DFT results

crystal, space group, case, theory, remark, result
SnSr₄P (101) surface, "P4/mmm, #123", d_slab = 8.7 Å, MS-B86bl, -, theoretical Eg 0.00 eV
V2PdAuS4, P-3m1, -, PBEsol+DMFT, -, highest long-lived on-site d-electron moment in the paramagnetic (PM) phase 0.189 Bohr magnetons; max. d-shell μ_inst 1.794 Bohr magnetons
Ga₅Ti₃, "Pmmm, #47", "neutral Ga antisite on the Ti site (next to 10 Ga and 2 Ti), calculated in a cell of 32 atoms", PBEsol, -, density of states N(E) averaged over approximately EF ± 0.4 eV 0.510 states/eV per atom
Bi₂Sr₂O₅, "P2₁/m, #11", "Mg-for-Bi substitution (site 1 of 2), 1-in-8 replacement", DD-RSH-CAM, doubtful, theoretical largest energy gap near the Fermi level 2.183 eV
Ni₃Ta₂Ge (101̄0) surface, "P6₃/mmc, #194", d_slab = 4.2 Å, HSE12, -, theoretical Eg 0.00 eV
GaZn₄Ca₅ (101) surface, "P4/mmm, #123", d_slab = 10.6 Å, PBEsol, -, vacuum work function 3.13 eV
Ag5Al6, C2/m, -, HISS, -, density of states N(E) averaged over approximately EF ± 0.4 eV 0.253 states/eV per atom
Au₃LaGe, "P1, #1", "Sb-for-Ge substitution, 1-in-7 replacement", r2SCAN, -, density of states N(E) averaged over approximately EF ± 0.4 eV 0.420 states/eV per atom
Ti3Ir2Si3, Cmcm, -, BEEF-vdW, -, density of states N(E) averaged over approximately EF ± 0.4 eV 0.676 states/eV per atom
CaMn2Bi2, P21/m, "(010) surface, 4.0 Å film", LDA, not the ground state, magnetization M 1.70 μB/atom
Al5BN3As3, P3m1, "O substituting for N (site 1 of 3), 1 in 12", SevenNet-l3i5 (machine-learned potential), doubtful: it relaxed to a cell whose proportions differ from the given one's by over 8%, energy of substitution -1.65 eV
Bi₂PtSe (112̄0) surface, "R3̄m, #166", d_slab = 4.0 Å, SevenNet-0 (machine-learned potential), -, surface energy γ 0.37 J m⁻²
GaRhZr₄ (100) surface, "I422, #97", d_slab = 16.6 Å, r²SCAN+D3(BJ)+SOC, doubtful: it includes the strain energy of another functional's geometry, surface energy γ 2.27 J m⁻²
CdI2-type NiO₂, -, -, HSE12s, -, theoretical largest energy gap near the Fermi level 2.837 eV; theoretical energy separation between the highest filled and lowest empty states 2.837 eV
Ga₆HfSc, "P4/mmm, #123", -, rev-vdW-DF2, -, density of states N(E) averaged over approximately EF ± 0.4 eV 0.324 states/eV per atom
VMo₃S₃Te₅, "P1, #1", "Ta-for-Mo substitution (site 1 of 3), 1-in-6 replacement", rVV10, doubtful: it relaxed to a cell whose proportions differ from the given one's by over 8%, density of states N(E) averaged over approximately EF ± 0.4 eV 0.518 states/eV per atom
PtMo₅Nb₆ (001) surface, "Immm, #71", d_slab = 6.8 Å, PBEsol, -, vacuum work function 4.79 eV
CrPO₅, "P4/n, #85", "isolated sheet, 2-layer slab", optPBE-vdW, -, magnetization M 0.14 μB/atom
MgPb2SnSe4, C2/m, "(010) surface, 4.2 Å film", r2SCAN, -, theoretical Eg 2.16 eV
orthorhombic ZnSiN₂, "Pna2₁, #33", "As-for-N substitution (site 2 of 2), 1-in-16 replacement", LDA, doubtful: it includes the strain energy of another functional's geometry, energy of substitution 4.51 eV
Hf5RuRh4, -, "(110) film, about 9 Å thick, with Ni for the outermost Rh", r2SCAN, -, vacuum work function 3.89 eV
AlGaTa₄C₂ (112̄0) surface, "P6̄m2, #187", d_slab = 4.6 Å, PBEsol, -, vacuum work function 3.83 eV
ZnBa2CuO4, P4/mmm, -, PBEsol+D3(BJ), -, density of states N(E) averaged over approximately EF ± 0.4 eV 0.101 states/eV per atom
TiZrHf₂N₄ (010) surface, "C2/m, #12", d_slab = 4.7 Å, PBEsol, -, vacuum work function 3.45 eV